DFT results

PET-MAD-S 1.6 (machine-learned potential) run on β-MoTe2, freestanding sheet, 1 layer (remark: doubtful: it includes the strain energy of another functional's geometry) finished: formation energy per atom = -0.27 eV atom⁻¹
PW91 run on GeSc2S4 in I-4m2 (remark: doubtful: it includes the strain energy of another functional's geometry) finished: formation energy per atom = -1.34 eV atom⁻¹